r2SCAN meta-GGA predicts that substitutional F at the O site in amorphous InGaZnO4 quenched at 3 K/ps (on the oxygen site formerly bound to zinc at 2.02 and 2.10 Å and to indium at 2.07 and 2.12 Å) (remark: a learned potential made the glass; not checked against measurements; one site in one model; in a larger cell the conduction band may take its electrons; the ion has left its site, so it's more like an interstitial near a neutral vacancy) has a transition level below conduction band (+1/-1) of -0.92 eV.